First-principles data

compound	space group	system	theory	remark	on-site force constant of Mg along the softest direction [eV/Å²]	middle eigenvalue of the on-site force-constant matrix of Mg [eV/Å²]	on-site spring constant k_max of magnesium in the direction of greatest stiffness [eV/Å²]
monoclinic hafnia	P21/c, #14	Mg-on-Hf substitution, charge state +1, 1 unpaired electron	PBEsol	rough, as a distortion around the defect is nearly unstable	7.4	10.4	14.1